Simulation summary

Compound & Space group & Case & Theory & Remark & Mean electron effective mass [m_e] \\
\hline
Zr$_2$Sr$_3$BaO$_8$ & Amm2, orthorhombic & - & r2SCAN meta-GGA & doubtful & 0.55 \\
PbSnCs$_2$I$_6$ & Pmn2$_1$, orthorhombic & - & r2SCAN meta-GGA & - & 0.60 \\
ScInGa2O6 & Cm & - & DFT (PBEsol) & - & 0.29 \\
PbGe3Se4 & - & sheet & DFT (PBE) & - & 0.54 \\
MgZnCd2F8 & Immm & - & DFT (PBE) & - & 0.46 \\
ScIn2AlO6 & Cm & - & DFT-LDA & - & 0.32 \\
Cd10SeSTe8 & Cm & - & DFT (PBE) & - & 0.05 \\
ordered Mg$_{0.5}$Zn$_{0.5}$Se & P3m1, trigonal & - & PBE+D3 & - & 0.13 \\
ordered GeS₀.₂Se₀.₂Te₀.₆ & Cm, no. 8 & - & DFT (PBE) & - & 0.19 \\
Cd$_2$Zn$_3$S$_4$Se & Cm, monoclinic & - & r2SCAN meta-GGA & - & 0.16 \\
BiSbS$_2$I$_2$ & Pmn2$_1$, orthorhombic & 2D form, 2 monolayers & PBE+D3 & - & 0.26 \\
CsK3Ag4O4 & Imm2 & - & DFT-LDA & - & 0.54 \\
ordered InTe₀.₁₂₅Se₀.₁₂₅S₀.₇₅ & Cm, no. 8 & - & WC & - & 0.43 \\
Al$_4$GeO$_8$ & C2/m, monoclinic & - & vdW-DF-cx & - & 0.41 \\
Re$_2$CaBaH$_{18}$ & P$\bar{3}$m1, trigonal & - & PBEsol+SOC & - & 1.43 \\
Ba4Hf2ZrPbO12 & I4/mmm & - & r2SCAN meta-GGA & - & 0.56 \\